DFT results

- tetragonal Ba2Zn2GeSi in P4mm, no. 99: r²SCAN E_form -0.48 eV/atom
- orthorhombic FrTaB2O6 in Pmn2_1, no. 31: r2SCAN with spin–orbit coupling magnitude of the valence-band spin splitting 1 meV, spin splitting ΔCB 15 meV, conduction band spin splitting parameter αc 0.22 eV Å